First-principles data

We ran GGA-PBEsol on a neutral Ta-on-Ti antisite in TaNbTiN3 (P3) (36-atom cell) and found that its DOS near EF (about ±0.4 eV) is 0.212 states/eV per atom. When a 2D sheet of MoS6W2 (Cm) (2 layers thick) is calculated with AM05 (remark: doubtful), the CBM depth below vacuum is 4.2 eV.